Simulation summary

| Formula | Space group | Method | Result | measured |
|---|---|---|---|---|
| niobium-doped WSe2 containing 10 mol% WS2, with a dopant concentration of 10^20.7 cm⁻³, grown at 1100 °C and anion share 0.8 | - | HSE06 with charged-cell correction | acceptor level E_A 0.143 eV | - |
| BaBe3Se4 | C2/m, monoclinic | r²SCAN+rVV10 | volume per atom 22.1 Å³/atom | - |
| B2 YCd | Pm-3m | DFT-PBE | ΔE_f -0.36 eV/atom | - |
| ordered Mg0.5Zn0.5O | Pmmn, orthorhombic | DFT-HSE06 | theoretical VBM–CBM gap 4.26 eV | Mg0.5Zn0.5O (alloy): band gap = 4.5 eV (film) |